Calculated properties

According to PET-OMat-S (machine-learned potential), Be2CuScTe4 (I-42m) has a shear modulus (VRH average) of 15.75 GPa, an E_Hill of 42.67 GPa, a C11 of 61.39 GPa, a C12 of 37.64 GPa, a C13 of 42.26 GPa and a C33 of 81.41 GPa. At the SevenNet-0 (machine-learned potential) level, TaRu5Si4 (P4/mmm) shows a shear modulus (VRH average) of 56.87 GPa, an E_Hill of 159.5 GPa, a C11 of 346.6 GPa, a C12 of 216.0 GPa, a C13 of 241.5 GPa and a C33 of 351.5 GPa. According to PET-MAD-S 1.6 (machine-learned potential), VRuBi (F-43m) has a shear modulus (VRH average) of 18.86 GPa, an E_Hill of 54.46 GPa, a C11 of 239.4 GPa, a C12 of 121.0 GPa, a C44 of 6.52 GPa and a Poisson's ratio (Voigt–Reuss–Hill average) of 0.443. Experimentally, SrSO4 (celestite, Pnma) has a shear modulus of 21.4 GPa (isotropic polycrystalline average). At the PBEsol level, strontium sulfate (I41/amd) shows a shear modulus (VRH average) of 20.33 GPa, an E_Hill of 55.50 GPa, a C11 of 127.5 GPa, a C12 of 9.53 GPa and a C13 of 43.85 GPa. At the PET-OMAD-S+D3(BJ) (machine-learned potential) level, CsYCdBr6 (P312) (remark: doubtful: it relaxed to a cell whose proportions differ from the given one's by over 8%) shows a shear modulus (VRH average) of 4.94 GPa, an E_Hill of 13.34 GPa, a C11 of 33.07 GPa, a C12 of 19.10 GPa, a C13 of 11.03 GPa and a C33 of 11.84 GPa. According to PBEsol, InGa3Al4Sb8 (R3m) has a shear modulus (VRH average) of 28.34 GPa, an E_Hill of 71.79 GPa, a C11 of 93.70 GPa, a C12 of 32.07 GPa, a C13 of 27.26 GPa and a C33 of 100.5 GPa. According to PBEsol, LiNa2CuO2 (I4/mmm) has a shear modulus (VRH average) of 30.03 GPa, an E_Hill of 75.66 GPa, a Poisson's ratio (Voigt–Reuss–Hill average) of 0.260, an isotropic aggregate VP of 5.599 km/s and a speed of sound (shear waves, polycrystal) of 3.189 km/s. At the PET-MAD-S 1.6 (machine-learned potential) level, Sr2Ge3Al5 (P-4m2) shows a shear modulus (VRH average) of 21.50 GPa, an E_Hill of 57.28 GPa, a C11 of 77.01 GPa, a C12 of 46.56 GPa, a C13 of 44.66 GPa and a C33 of 87.05 GPa. According to PET-OMAD-S (machine-learned potential), Au4SnSb (C2/m) has a shear modulus (VRH average) of 11.20 GPa, an E_Hill of 32.43 GPa, a Poisson's ratio (Voigt–Reuss–Hill average) of 0.447, an isotropic aggregate VP of 2.901 km/s, a speed of sound (shear waves, polycrystal) of 0.897 km/s and a θD from elastic constants of 111.2 K. At the HSE06 level, PdNi2AgCu2 (Cmmm) (remark: doubtful) shows a shear modulus (VRH average) of 36.37 GPa, an E_Hill of 96.01 GPa, a Poisson's ratio (Voigt–Reuss–Hill average) of 0.320, an isotropic aggregate VP of 4.172 km/s, a speed of sound (shear waves, polycrystal) of 2.146 km/s and a θD from elastic constants of 283.5 K. According to MACE-MPA-0 (machine-learned potential), Ti4SnC2Se (P-6m2) has a shear modulus (VRH average) of 106.6 GPa, an E_Hill of 262.7 GPa, a C11 of 310.6 GPa, a C12 of 102.2 GPa, a C13 of 88.12 GPa and a C33 of 293.6 GPa. At the PET-OMat-S (machine-learned potential) level, Ti2V3Fe (R-3m) shows a shear modulus (VRH average) of 59.59 GPa, an E_Hill of 159.5 GPa, a C11 of 230.9 GPa, a C12 of 112.2 GPa, a C13 of 138.1 GPa and a C33 of 246.4 GPa. According to PET-OMat-S (machine-learned potential), Zr8TaW (P-1) has a shear modulus (VRH average) of 22.22 GPa, an E_Hill of 61.45 GPa, a frequency of the highest optical mode at Γ in the computed cell of 167.8 cm^-1, a Poisson's ratio (Voigt–Reuss–Hill average) of 0.383, an isotropic aggregate VP of 3.752 km/s and a speed of sound (shear waves, polycrystal) of 1.635 km/s. At the SevenNet-0 (machine-learned potential) level, CrTaAs2 (P-3m1) (remark: doubtful: it relaxed to a cell whose proportions differ from the given one's by over 8%) shows a shear modulus (VRH average) of 35.40 GPa, an E_Hill of 95.02 GPa, a C11 of 109.6 GPa, a C12 of 77.21 GPa, a C13 of 113.5 GPa and a C33 of 196.6 GPa. According to PBEsol, CaAgCl3 (P-31m) has a shear modulus (VRH average) of 5.10 GPa, an E_Hill of 14.09 GPa, a C11 of 39.94 GPa, a C12 of 23.66 GPa and a C13 of 11.11 GPa. At the PET-OMat-S (machine-learned potential) level, NiCo5 (P2/m) shows a shear modulus (VRH average) of 97.05 GPa, an E_Hill of 244.7 GPa, a Poisson's ratio (Voigt–Reuss–Hill average) of 0.261, an isotropic aggregate VP of 5.765 km/s, a speed of sound (shear waves, polycrystal) of 3.280 km/s and a θD from elastic constants of 490.4 K. According to PBEsol, Cs2SrCaCl6 (Fm-3m) has a shear modulus (VRH average) of 11.95 GPa, an E_Hill of 30.93 GPa, a C11 of 58.64 GPa, a C12 of 8.34 GPa and a C44 of 6.88 GPa. According to PET-MAD-S 1.6 (machine-learned potential), MgPt2In (P4/mmm) has a shear modulus (VRH average) of 53.60 GPa, an E_Hill of 142.3 GPa, a C11 of 200.4 GPa, a C12 of 90.85 GPa, a C13 of 116.3 GPa and a C33 of 194.9 GPa. According to MACE-MPA-0 (machine-learned potential), NiCuAl (Imma) has a shear modulus (VRH average) of 62.05 GPa, an E_Hill of 159.2 GPa, a Poisson's ratio (Voigt–Reuss–Hill average) of 0.283, an isotropic aggregate VP of 5.642 km/s, a speed of sound (shear waves, polycrystal) of 3.103 km/s and a θD from elastic constants of 440.0 K. At the MACE-MPA-0 (machine-learned potential) level, CoAlSi (F-43m) shows a shear modulus (VRH average) of 47.75 GPa, an E_Hill of 128.2 GPa, a C11 of 166.8 GPa, a C12 of 119.2 GPa, a C44 of 75.89 GPa and a Poisson's ratio (Voigt–Reuss–Hill average) of 0.342. According to PBEsol, Cu3AgGe2S4Te2 (P1) has a shear modulus (VRH average) of 26.59 GPa, an E_Hill of 70.85 GPa, a frequency of the highest optical mode at Γ in the computed cell of 378.6 cm^-1, an enthalpy of mixing ΔH_mix from the Imm2 end members Ag2GeS2Te and Cu2GeS2Te of 3.063 meV atom⁻¹, a Poisson's ratio (Voigt–Reuss–Hill average) of 0.332 and an isotropic aggregate VP of 4.435 km/s. According to PET-OMat-S (machine-learned potential), NiSnO2 (P63/mmc) (remark: not the ground state) has a shear modulus (VRH average) of 61.91 GPa, an E_Hill of 158.4 GPa, a C11 of 174.3 GPa, a C12 of 82.71 GPa, a C13 of 53.98 GPa and a C33 of 389.4 GPa. At the LDA level, Zn2Al2S2Se3 (P-3m1) shows a shear modulus (VRH average) of 23.52 GPa, an E_Hill of 59.99 GPa, a C11 of 117.1 GPa, a C12 of 41.99 GPa and a C13 of 15.58 GPa. At the PBEsol level, SrHfPtAs2 (I-4m2) shows a shear modulus (VRH average) of 16.32 GPa, an E_Hill of 45.55 GPa, a C11 of 114.8 GPa, a C12 of 82.16 GPa, a C13 of 48.95 GPa and a C33 of 86.10 GPa. At the SevenNet-l3i5 (machine-learned potential) level, V3Zn (Cmmm) shows a shear modulus (VRH average) of 45.70 GPa, an E_Hill of 121.8 GPa, a Poisson's ratio (Voigt–Reuss–Hill average) of 0.333, an isotropic aggregate VP of 5.229 km/s, a speed of sound (shear waves, polycrystal) of 2.619 km/s and a θD from elastic constants of 366.5 K. At the PET-OMAD-S (machine-learned potential) level, Ti3InZn2 (P4/mmm) shows a shear modulus (VRH average) of 50.47 GPa, an E_Hill of 131.5 GPa, a C11 of 154.2 GPa, a C12 of 82.72 GPa, a C13 of 95.63 GPa and a C33 of 145.7 GPa. According to PET-OMAD-S (machine-learned potential), Ga2BAs3 (P3m1) has a shear modulus (VRH average) of 46.03 GPa, an E_Hill of 115.8 GPa, a C11 of 141.3 GPa, a C12 of 47.96 GPa, a C13 of 42.07 GPa and a C33 of 174.8 GPa. According to PET-OMat-S (machine-learned potential), Sr4Sn2SiGe3 (Cm) has a shear modulus (VRH average) of 22.70 GPa, an E_Hill of 56.53 GPa, a frequency of the highest optical mode at Γ in the computed cell of 293.5 cm^-1, an enthalpy of mixing ΔH_mix from the Cmmm end members Sr2SnGe2 and Sr2SnSi2 of 2.869 meV atom⁻¹, a Poisson's ratio (Voigt–Reuss–Hill average) of 0.245 and an isotropic aggregate VP of 3.719 km/s. At the PET-OMAD-S (machine-learned potential) level, TaMoRuPt (Pmmm) shows a shear modulus (VRH average) of 134.0 GPa, an E_Hill of 347.8 GPa, a Poisson's ratio (Voigt–Reuss–Hill average) of 0.298, an isotropic aggregate VP of 5.429 km/s, a speed of sound (shear waves, polycrystal) of 2.913 km/s and a θD from elastic constants of 392.1 K. According to PBEsol, Al7P2As3Sb2 (R3m) has a shear modulus (VRH average) of 36.84 GPa, an E_Hill of 93.72 GPa, a C11 of 123.9 GPa, a C12 of 42.96 GPa and a C13 of 36.73 GPa. At the PET-OMat-S (machine-learned potential) level, BaPd2Al (Pmmn) shows a shear modulus (VRH average) of 17.50 GPa, an E_Hill of 46.61 GPa, a Poisson's ratio (Voigt–Reuss–Hill average) of 0.332, an isotropic aggregate VP of 3.303 km/s, a speed of sound (shear waves, polycrystal) of 1.656 km/s and a θD from elastic constants of 190.3 K. At the PET-OMAD-S (machine-learned potential) level, ScHfP2 (R-3m) shows a shear modulus (VRH average) of 70.06 GPa, an E_Hill of 177.4 GPa, a C11 of 215.0 GPa, a C12 of 65.16 GPa, a C13 of 97.66 GPa and a C33 of 185.8 GPa.